Simulation summary

[HSE06@PBE] Al4 Ga1 In1 N6 in P3m1: calculated smallest direct gap = 2.737 eV
[DFT (PBE)] As1 Ga1 In1 P1 in R3m, under uniaxial strain of +1.5% in the [11-20] direction: elastic strain energy = 1.494 meV/atom, uniaxial stress σ (positive in tension) = 1.306 GPa
[DFT-LDA] Ba3 Hf1 O9 Zr2 in Cmmm: calculated smallest direct gap = 3.388 eV
[revPBE] ordered Ir2Si0.5Ge0.5 in P-6m2 (remark: doubtful: it includes the strain energy of another functional's geometry): ΔE_f = -0.1 eV per atom
[DFT (PBE)] Ge1 N2 O1 Si1 in P2_1, biaxially strained by +1.5% in the (100) plane: a-axis length = 5.380 Å, lattice parameter b = 5.102 Å, lattice constant c = 5.511 Å, theoretical density = 3.567 g/cm3, average nearest-neighbor distance = 1.712 Å, shortest Si nearest-neighbour distance = 1.643 Å
[r2SCAN meta-GGA] Co2 Ni1 Ti1 in P4/mmm (remark: doubtful): mean density of states in a window of roughly ±0.2 eV centred on E_F = 0.599 states/eV per atom, mean carrier speed at the Fermi energy = 2.960 10⁵ m/s, near-E_F spin polarization = -86.35 %, largest local magnetic moment (spin contribution) = 1.226 μB
[GW (G0W0@PBE)] Ga1 Na1 Se2 in I4/mcm: calculated energy gap = 2.7 eV
[EAM (force field)] Co2 Cu1 in I4/mcm: cell volume per atom = 12 Å³ per atom
[DFT-LDA] Mo1 O1 S1 in F-43m, under +1.8% shear between [001] and [110]: largest local magnetic moment (spin contribution) = 1.615 μB
[r2SCAN meta-GGA] siderite (iron carbonate), under uniaxial strain of +1.5% in the [1-100] direction: average strain perpendicular to the loading direction = -0.560 %
[MACE-MPA-0+D3(BJ) (machine-learned potential)] BeCd2HgS4 in Pmm2 (remark: without LO-TO splitting): highest-frequency Γ mode without LO–TO splitting = 506 1/cm
[r2SCAN meta-GGA] Nb6CN2 in P-3m1, -3% biaxial strain in the (0001) plane: elastic strain energy = 32.69 meV/atom, mean in-plane stress σ_∥ (positive = tensile) = -12.73 GPa
[PBE+D3] ordered KCl0.5Br0.5 in P4/mmm, at p = 4.5 GPa: cell volume per atom = 29 Å³ per atom
[WC] Cl1 Cu1 Te2, 2D slab, +2.4% in-plane biaxial strain: electron affinity χ = 4.1 eV
[DFT-LDA] Ge2ZnO3 in P4mm, on the lattice of Sn2ZnO3: electron band mass = 0.68 mₑ
[DFT (PBE)] Al1 O6 Sc3 in R3 (remark: doubtful): harmonic average of the effective mass of holes over crystal directions = 1.361 mₑ
[DFT (PBE)] PdIn in Pm-3m, +3% biaxial strain in the (001) plane, other dimensions held: mean density of states in a window of roughly ±0.2 eV centred on E_F = 0.410 states/eV per atom, elastic strain energy = 21.34 meV/atom, mean in-plane stress σ_∥ (positive = tensile) = 5.869 GPa
[DFT (PBE)] Li2TaNbO6 in P4/m, at 3 GPa: harmonic average of the effective mass of holes over crystal directions = 1.798 mₑ
[PET-OMat-S (machine-learned potential)] full-Heusler Rh2MnSi: compression modulus = 203 GPa
[MS2] Mo1 Nb1 Ru2 in P4/mmm, biaxially strained by +0.75% in the (100) plane: mean density of states in a window of roughly ±0.2 eV centred on E_F = 1.079 states/eV per atom, elastic strain energy = 2.581 meV/atom, mean in-plane stress σ_∥ (positive = tensile) = 3.646 GPa
[DFT (PBE)] Hg1 Se2 Te4 Zn5 in P3m1: lowest Γ-point phonon frequency excluding acoustic modes (imaginary reported as negative) = 19.71 1/cm
[DFT-LDA] ordered Hf0.25Zr0.75Se2 in P-43m, at p = 0.5 GPa: cell volume per atom = 23 Å³ per atom
[HSE06 hybrid DFT] Ge2As2Te5 in P3m1: calculated energy gap = 0.0 eV
[DFT (PBE)] Ge1 Hf1 Nb1 O8 Si1 in Cm: ΔE_f = -2.4 eV per atom
[DFT (PBE)] Si2 Ti1 W1 in Pmc2_1, under uniaxial strain of +2% in the [001] direction: mean density of states in a window of roughly ±0.2 eV centred on E_F = 0.724 states/eV per atom
[rigid-ion Morse (force field)] TiSiO4 in Cmmm: compression modulus = 268 GPa
[PBE+U] Cu5 Gd1 Mg1 in Pnma: calculated gap between occupied and unoccupied bands at the sampled k-points (may overestimate the band gap, reported as 0 below 0.1 eV) = 0.00 eV
[DFT-LDA] Ba1 Ga2 H2 in P-3m1: mean density of states in a window of roughly ±0.2 eV centred on E_F = 0.059 states/eV per atom
[PET-MAD-S 1.6 (machine-learned potential)] As4 Os1 Ru1 in P2/m, under uniaxial strain of -1.5% in the [001] direction (remark: without LO-TO splitting): highest-frequency Γ mode without LO–TO splitting = 318 1/cm
[DFT (PBE)] Fe4 Sc1 Si2 in P4_2/mnm: calculated gap between occupied and unoccupied bands at the sampled k-points (may overestimate the band gap, reported as 0 below 0.1 eV) = 0.00 eV
[MACE-MPA-0 (machine-learned potential)] Hf1 Rb4 Se4 in P-43m: cell volume per atom = 38 Å³ per atom
[DFT (PBE)] bct tin in I4/mmm: compression modulus = 45 GPa [expt.: bulk modulus = 56.65 GPa (body-centered tetragonal, high-pressure phase, extrapolated to zero pressure, diamond anvil XRD)]